First-principles data

compound & system & functional & remark & result \\
\hline
the reaction Ru(C6H6)(chd)* → Ru(C6H6)* + chd* on Ru(0001) precovered with 10.1 H per nm² & 1.59 nm² cell, chd: 1,3-cyclohexadiene & harmonic transition-state theory on rev-vdW-DF2 & this method missed its lab check on clean surfaces' barriers; the search may have missed a lower arrangement of the layer; only an estimate, as no saddle converged; may be too fast, as any rise to the separated fragments isn't counted & log10 of the forward rate coefficient in s⁻¹ at 200 °C -42.7; log10 of the forward rate coefficient in s⁻¹ at 300 °C -32.7; log10 of the forward rate coefficient in s⁻¹ at 400 °C -25.7; log10 γ (reaction probability per gas-phase collision with the surface, no blocking by the layer, 300 °C) -37.7 \\
reaction SiBr* + H* → HBr* + Si* on Si/Ti-terminated C54-TiSi2(131) (axes a < b < c) & - & harmonic transition-state theory on r²SCAN+rVV10//rev-vdW-DF2 & the same calculation in rev-vdW-DF2 missed its lab check on barriers; a lower minimum lies just before the saddle; the saddle is mainly another motion than the bond's breaking & log10 of the forward reaction rate per site in s⁻¹ at unit coverages and 200 °C 6.7; log10 of the forward reaction rate per site in s⁻¹ at unit coverages and 300 °C 8.0; log10 of the forward reaction rate per site in s⁻¹ at unit coverages and 400 °C 9.0 \\
dissociation step *SiHN(CH$_{3}$)$_{2}$ → *N(CH$_{3}$)$_{2}$ + *SiH on the (100) facet of CoSi terminated by both Co and Si & - & harmonic transition-state theory on rev-vdW-DF2 & this method missed its lab check on barriers & log10 of the forward rate coefficient in s⁻¹ at 200 °C 3.4; log10 of the forward rate coefficient in s⁻¹ at 300 °C 5.2; log10 of the forward rate coefficient in s⁻¹ at 400 °C 6.4; log10(k$_{rev}$/s⁻¹) at 300 °C, per site at unit coverages 5.8 \\
reaction Rh(acac)(CO)2* + O* → Rh(CO)2* + CH3C(O)2CHC(CH3)O* on Rh(111) & acac: acetylacetonate & harmonic transition-state theory on optB88-vdW//rev-vdW-DF2 & the same calculation in rev-vdW-DF2 missed its lab check on barriers; the saddle is only one stage's, and another may be higher; DFT didn't follow the whole path & log10 of the forward reaction rate per site in s⁻¹ at unit coverages and 200 °C -4.3; log10 of the forward reaction rate per site in s⁻¹ at unit coverages and 300 °C -1.2; log10 of the forward reaction rate per site in s⁻¹ at unit coverages and 400 °C 1.0; log10(k$_{rev}$/s⁻¹) at 300 °C, per site at unit coverages 9.8 \\